Calculated properties

1. the gas-phase dissociation SiMe(OH)⁺ → Si(OH) + CH3⁺: ωB97M-V//ωB97X-D3(BJ) (remark: not checked against measurements) energy change on dissociation at 0 K 4.80 eV